With r2SCAN+rVV10, we obtain for antifluorite K₂O a modulus of rigidity (G) of 16 GPa and a tensile modulus of 40 GPa.

Calculations on Sc₅Se₆S₂ [P2₁] with r2SCAN+rVV10 yield a modulus of rigidity (G) of 26 GPa and a tensile modulus of 67 GPa.

Calculations on MgMo₃Se₄ [P1̄] with r2SCAN yield a modulus of rigidity (G) of 34 GPa and a tensile modulus of 85 GPa.

With PBEsol, we obtain for HfTa₂B₆ [P6/mmm] a modulus of rigidity (G) of 230 GPa and a tensile modulus of 550 GPa.

With r2SCAN+rVV10, we obtain for GeSb₄Te₄ [P3̄m1] a modulus of rigidity (G) of 25 GPa and a tensile modulus of 61 GPa.

Calculations on CsTi₂W₈Si₂₀N₄₀ [Pm] with r2SCAN yield a modulus of rigidity (G) of 44 GPa and a tensile modulus of 110 GPa.

Calculations on Ba24In15SbP32 [P1] with r2SCAN yield a modulus of rigidity (G) of 22 GPa and a tensile modulus of 55 GPa.

Calculations on Ba₄IrO₆ [R3̄c] with r2SCAN yield a modulus of rigidity (G) of 38 GPa and a tensile modulus of 99 GPa.